Calculated properties

According to DFT-PBEsol, the (100) Mo<sub>2</sub>Nb<sub>2</sub>W surface (space group C2/m) (13.0 Å thick) has a surface energy per unit area of 3.0 J m-2. According to DFT-PBEsol, the (100) GeHfO<sub>4</sub> surface (space group Cmmm) (9.7 Å thick) has a surface energy per unit area of 1.1 J m-2.